Computed values

Within r2SCAN molecular dynamics, the recoil ejection of MoS from the surface of initially bare Mo(100), then modified (added S: 7.6 per nm²) (kick along the outward normal to the group MoS as a whole with ligands that it shared with its neighbours, which has 9 Mo-Mo, 3 Mo-S and 4 S-Mo bonds to the surface and whose Mo lies 1.25 Å below the highest atom, 0.79 nm² cell at 0 K, one trajectory after a recoil of 10.25 eV) is found to have a mag. moment on the MoS (atomic spheres, 145.3 fs) of 2.97 Bohr magnetons, a mag. moment on the MoS (atomic spheres, 181.69 fs) of 3.22 Bohr magnetons and a mag. moment on the MoS (atomic spheres, 223.14 fs) of 3.19 Bohr magnetons.